Simulation summary

* amorphous In-Ga-Zn oxide (In:Ga:Zn = 4:1:1), In atom (bonded to 6 O at 2.15 to 2.27 Å), defect-free, quenched sample 3: r2SCAN (remark: such values missed their lab check, which had only other elements; a learned potential made the glass) indium-115 quadrupolar coupling C_Q 163 MHz, asymmetry parameter η of the electric field gradient tensor 0.45
* amorphous InGaZnO4 with a low mass density of 5.53 g cm⁻³, In atom (with a share of the trapped electrons; neighbours O at 2.07, 2.17, 2.25 and 2.40 Å; nearest metal In at 2.92 Å; 3.01 Å from the defect) at interstitial H (charge -1; as a hydroxyl; nearest metals In at 2.5 Å, In at 2.7 Å, Zn at 2.7 Å, In at 2.7 Å and In at 2.9 Å): r2SCAN (remark: such values missed their lab check, which had only other elements; a learned potential made the glass; metals trap two of the electrons, and in HSE06 such forms are almost never as stable as charge +1; includes a lasting rearrangement of the glass) indium-115 quadrupolar coupling C_Q -183 MHz, asymmetry parameter η of the electric field gradient tensor 0.79
* amorphous In-Ga-Zn oxide (In:Ga:Zn = 4:2:3), In atom (bonded to 6 O; 3.93 Å from the defect) at an O vacancy (charge +2; the missing O was bonded to 2 In, 1 Ga and 1 Zn; nearest metals Zn at 2.0 Å, In at 2.2 Å, Ga at 2.3 Å, In at 2.6 Å and Zn at 3.1 Å): HSE06 on r2SCAN geometries (remark: such values missed their lab check, which had only other elements; a learned potential made the glass) indium-115 quadrupolar coupling C_Q -191 MHz
* amorphous In2O3, In atom (bonded to 5 O; 3.91 Å from the defect) at interstitial H (charge -1; as a hydroxyl; nearest metals In at 2.6 Å, In at 2.6 Å, In at 2.8 Å, In at 2.9 Å and In at 3.0 Å): r2SCAN (remark: such values missed their lab check, which had only other elements; a learned potential made the glass; it may ionize in a larger cell; metals trap two of the electrons, and in HSE06 such forms are almost never as stable as charge +1; includes a lasting rearrangement of the glass) indium-115 quadrupolar coupling C_Q -217 MHz, asymmetry parameter η of the electric field gradient tensor 0.18
* amorphous phase of In-Ga-Zn-O with 10:1:1 cation stoichiometry, In atom (bonded to 6 O at 2.15 to 2.25 Å), defect-free, quenched sample 1: LAK on r2SCAN geometries (remark: such values missed their lab check, which had only other elements; a learned potential made the glass) indium-115 quadrupolar coupling C_Q 139 MHz
* amorphous In-Ga oxide (In:Ga = 3:1), In atom (bonded to 5 O and 1 H; to 6 O without the defect; 2.02 Å from the defect) at an O vacancy holding one H (charge +1; as H on metal; the missing O was bonded to 3 In and 1 Ga; nearest metals In at 2.1 Å, In at 2.4 Å, In at 2.5 Å, Ga at 3.2 Å and Ga at 3.4 Å): HSE06 on r2SCAN geometries (remark: such values missed their lab check, which had only other elements; a learned potential made the glass; includes a lasting rearrangement of the glass; the sign means little, as η is near 1) indium-115 quadrupolar coupling C_Q -131 MHz
* amorphous phase of In-Ga-Zn-O with 3:1:2 cation stoichiometry, In atom (bonded to 6 O; 3.80 Å from the defect) at an O vacancy holding two H (charge +2; as one H on metal and a hydroxyl; the missing O was bonded to 2 In, 1 Ga and 1 Zn; nearest metals In at 2.0 Å, In at 2.2 Å, Ga at 2.2 Å, Zn at 2.9 Å and Ga at 3.4 Å): r2SCAN (remark: such values missed their lab check, which had only other elements; a learned potential made the glass; the sign means little, as η is near 1) indium-115 quadrupolar coupling C_Q 381 MHz, asymmetry parameter η of the electric field gradient tensor 0.92
* amorphous phase of In-Ga-Zn-O with 2:1:1 cation stoichiometry, In atom (bonded to 5 O; 3.51 Å from the defect) at an O vacancy (charge 0; the missing O was bonded to 2 In and 2 Zn; nearest metals Zn at 1.6 Å, In at 1.9 Å, In at 2.2 Å, Zn at 2.4 Å and In at 3.5 Å): r2SCAN (remark: such values missed their lab check, which had only other elements; a learned potential made the glass) indium-115 quadrupolar coupling C_Q -183 MHz, asymmetry parameter η of the electric field gradient tensor 0.61
* a-In-Ga-O (cation ratio In:Ga = 2:1), In atom (bonded to 6 O at 2.11 to 2.49 Å), defect-free, quenched sample 1: r2SCAN with semicore states (remark: such values missed their lab check, which had only other elements; a learned potential made the glass; the sign means little, as η is near 1) indium-115 quadrupolar coupling C_Q -199 MHz
* amorphous In-Ga oxide (In:Ga = 1:1), In atom (bonded to 6 O; 3.73 Å from the defect) at an O vacancy holding one H (charge -1; as H on metal; the missing O was bonded to 2 In and 1 Ga; nearest metals In at 1.8 Å, In at 2.1 Å, Ga at 2.1 Å, In at 3.7 Å and Ga at 3.7 Å): r2SCAN (remark: such values missed their lab check, which had only other elements; a learned potential made the glass; metals trap two of the electrons, and in HSE06 such forms are almost never as stable as charge +1) indium-115 quadrupolar coupling C_Q 254 MHz, asymmetry parameter η of the electric field gradient tensor 0.39
* a-In-Zn-O (cation ratio In:Zn = 1:1), In atom (bonded to 6 O; 3.24 Å from the defect) at interstitial H (charge -1; as H on metal; nearest metals Zn at 1.6 Å, Zn at 1.8 Å, In at 2.6 Å, In at 2.8 Å and Zn at 3.2 Å): HSE06 on r2SCAN geometries (remark: such values missed their lab check, which had only other elements; a learned potential made the glass; usually not the lowest form at this charge; includes a lasting rearrangement of the glass) indium-115 quadrupolar coupling C_Q 269 MHz
* a-In-Zn-O (cation ratio In:Zn = 2:1), In atom (bonded to 6 O and 1 H; to 6 O without the defect; 2.10 Å from the defect) at interstitial H (charge -1; as H on metal; nearest metals In at 1.8 Å, In at 2.1 Å, In at 2.7 Å, Zn at 3.1 Å and Zn at 3.4 Å): r2SCAN (remark: such values missed their lab check, which had only other elements; a learned potential made the glass; usually not the lowest form at this charge) indium-115 quadrupolar coupling C_Q 163 MHz, asymmetry parameter η of the electric field gradient tensor 0.88